Calculations on Ba2PtH2 (I4/mmm) with HSE06 hybrid DFT yield a calculated band gap of 1.33 eV.
Calculations on CuNiO2 (P3121) with a learned potential, harmonic, on a structure that the potential relaxed and DFT didn't yield a lowest optical phonon at Γ (negative if imaginary) by a learned potential of 60 cm⁻¹, a highest phonon at Γ without the LO shift by a learned potential of 578 cm⁻¹, a lowest phonon among the waves that double the cell (negative if imaginary) by a learned potential of 28 cm⁻¹, a most imaginary phonon (negative, or 0 if there is none) by a learned potential of 0 cm⁻¹, a top of the phonon spectrum by a learned potential of 578 cm⁻¹ and a mean phonon frequency by a learned potential of 323 cm⁻¹.
With r2SCAN meta-GGA, we obtain for MnSr4O5 (Cmcm, No. 63) a formation energy of -2.73 eV per atom.
Calculations on TcSiB (Pnma, No. 62) with r2SCAN meta-GGA yield a density of 6.82 g/cm³, an energy above competing phases of 75 meV/atom, a cohesive energy of 6.13 eV/atom and a states at Fermi level of 0.06 per eV per atom.